Simulation summary

Formula & Symmetry & System & Theory & Remark & Result \\
\hline
4H-carborundum & P6_3mc & defect pair of carbon on the silicon site and interstitial carbon, 4H polytype, charge -1, Cs symmetry, local vibrational mode: the 2nd highest of 2 & DFT (r2SCAN) & - & share of the mode's kinetic energy (on the other of the defect's two C) 0.53; share of the mode's kinetic energy (on a C 1.51 Å from the defect's C) 0.34; share of the mode's kinetic energy (on a C 1.54 Å from the defect's C) 0.07; share of the mode's kinetic energy (on one of the defect's two C) 0.03; angle of the motion from the c axis (for the other of the defect's two C) 18 degrees \\
Rh(CH2CHCH2)2(CH2CHCH)(ads) → Rh(CH2CHCH2)2(ads) + CH2CHCH(ads) on RhSi(011) with Si termination, MnP structure type, axes b < a < c & - & - & rev-vdW-DF2 & this method missed its lab check; the saddle has no imaginary mode on a rigid slab; the barrier may be too low, as DFT didn't follow the whole path & activation barrier from the adsorbed reactant 0.73 eV \\
amorphous ternary oxide containing indium and zinc in a mole ratio of 1 to 2 & - & O atom (bonded to 2 In and 2 Zn; 2.43 Å from the defect) at an O vacancy (charge +2; the missing O was bonded to 3 In and 2 Zn; nearest metals Zn at 2.2 Å, In at 2.4 Å, In at 2.4 Å, Zn at 2.4 Å and In at 2.6 Å) & LAK on r2SCAN geometries & such values missed their lab check; a learned potential made the glass & quadrupole coupling C_Q of ¹⁷O -1.57 MHz \\
polar orthorhombic (Pca21) Hf0.5Zr0.5O2 with Ti on 6.25% of the cation sites & - & coherently strained (001) film, -3% biaxial, disorder represented by one Hf15Zr15Ti2O64 quasirandom cell, single ferroelectric domain, 1-axis long, 3-axis parallel to the fluorite-referenced polarization & DFT-PBEsol & not checked against measurements & piezoelectric constant e31 -0.73 C/m²; piezoelectric constant e32 -1.88 C/m²; piezoelectric constant e15 -0.01 C/m²; piezoelectric constant e24 0.99 C/m² \\
a free-standing (100) film of 6 cation layers cut from antipolar orthorhombic (Pbca) ZrO2 & - & indexed on a 10.1 × 5.3 × 5.1 Å cell, with 1 × (O replaced by 2 Cl) on each face per 27 Å² cell & HSE06 on r2SCAN+rVV10 geometries & not checked against measurements; the k-mesh can miss a band edge & ionisation energy (mean of both faces) 8.46 eV; electron affinity (mean of both faces) 4.34 eV; computed band gap (counting any surface states) 4.12 eV \\
gas-phase reaction Ta(CF3)F4 → Ta(CF3)F3 + F & - & - & ωB97M(2)//PBE0-D3(BJ) & - & bond dissociation enthalpy at 298 K 574.8 kJ/mol \\
initially unpassivated platinum (111) surface with oxygen adsorbed to an areal density of 5.0 atoms/nm² & - & reaction 1/2 O2(g) → O(surface), in-plane supercell area: 0.80 nm2 & rev-vdW-DF2//r2SCAN+rVV10 & r2SCAN+rVV10 missed its lab check; r2SCAN+rVV10's magnetism here may be an artefact & mean reaction energy (from zero up to this coverage) -1.13 eV; mean reaction energy (from 3.7 per nm² up to this coverage) -0.67 eV \\
an O vacancy near the interface of amorphous ZrO2 on amorphous Al2O3 & - & 3.1 Å into the amorphous ZrO2 from interface 2, at a site bonded to 2 Zr, Fermi level at the VBM of amorphous ZrO2, against O2 molecules & HISS & one site in one model; not converged with the cell's size; not checked against measurements & formation energy (charge 0) 6.99 eV \\
suspended 4-cation-layer-thick TiO2 membrane cut parallel to the (101) plane of anatase (I41/amd) & - & biaxial strain ε = +2%, bare surfaces & r2SCAN+rVV10 & not checked against measurements & mean cation Bader charge in cation layer 1 (counted from the surface, mean of both faces) 2.31 e; mean cation Bader charge in cation layer 2 (counted from the surface, mean of both faces) 2.36 e \\
Si3Ge in the P-4m2 structure with 0.694% substitution of Si by Bi (2.5×10²⁰ cm⁻³) & - & ordered alloy, periodic array of neutral dopants, site beside 2 Si and 2 Ge, at the undoped r2SCAN lattice, site symmetry mm2, no spin-orbit coupling & LAK on r2SCAN geometries & not checked against measurements; another form is close in energy, and other methods may prefer it; the sampled k-points may miss some valleys & Fermi level above the conduction band edge 0.217 eV \\
Bi2Ge3Te6 & R3m & r2SCAN structure & PBEsol + Boltzmann transport with a constant relaxation time & the same calculation in r2SCAN missed its lab check on Hall coefficients for a constant mean free path; without dispersion, so weakly bound layers or chains may lie too far apart; it has a gap, or nearly one, in some functional, so may be no metal; a component's sign depends on the scattering that is assumed & ordinary weak-field Hall coefficient at 295 K (negative if electron-like) (field along a) -212 ×10⁻¹⁰ m³/C; ordinary weak-field Hall coefficient at 295 K (negative if electron-like) (field along c) 1.30 ×10⁻¹⁰ m³/C; ordinary weak-field Hall coefficient at 295 K (negative if electron-like) (averaged over directions) -141 ×10⁻¹⁰ m³/C \\
clean copper (111) surface & - & tricarbonyl(2,3-dimethylbutadiene)ruthenium adsorbed on a full inhibitor layer of 3-hexyne (bound by hexyne → C6H9* + ½ H2; 2.7 per nm²), 1.48 nm² periodic slab model & transition-state theory on r2SCAN+rVV10 & not checked against measurements; with estimated vibrations & log10 of the rate constant of molecular desorption in s⁻¹ (150 °C) 12.2 \\
hexagonal cadmium(II) selenide & - & chromium interstitial & DD-RSH-CAM & a lower state may be missing; a further charge may be stable; this method missed its lab check & highest stable charge 2 e; lowest stable charge 0.00 e \\
Al–O bond cleavage in the Al silicate cluster model [Al(OH)3-OSi(OH)3]⁻ by OH⁻ in aqueous solution & - & microsolvated by 3 additional H2O, c(etchant) = 1 mol/L, bond hydrolysis & r2SCAN-D4/SMD//B3LYP-D4 & this method missed its lab check; continuum solvation is poor at so high a charge; the metal has fewer neighbors than in many solids, so may react far more easily than its film; the metal may hold too few waters; ωB97M-V's barriers on metals are below measured ones; forms with a further bridge, which can be much lower, were left out & Gibbs energy barrier at 25 °C (largest rise from the reactants or any minimum reached first) 41.9 kJ/mol; log10 of the Eyring rate per bond in s⁻¹ (25 °C, 1 mol/L of etchant) 5.5 \\
initially bare NiAl(110), after adsorbing 17.3 Br per nm² & - & removal of one surface atom as Ni(g), 0.92 nm² cell & RPBE//r2SCAN+rVV10 & not checked against measurements; a rebuilt layer, which a real surface needn't reach; an upper bound & removal energy (at the easiest site found, with any ligands taken from the surface) 1.76 eV \\
wurtzite beryllium monoxide & P6_3mc & phosphorus dopant on an oxygen site, charge state -1, free-carrier scattering neglected, defect concentration 1 × 10²⁰ cm⁻³, directionally averaged & HSE06 (partly with r2SCAN force constants) + T-matrix and Boltzmann transport & the same calculation in r2SCAN missed its lab check on dopants that give free carriers; the defect's scattering is probably a little low; the change in the bonds probably reaches beyond the atoms calculated & lattice thermal conductivity at 200 K 281 W/(m K); lattice thermal conductivity at 400 K 145 W/(m K); lattice thermal conductivity at 600 K 103 W/(m K) \\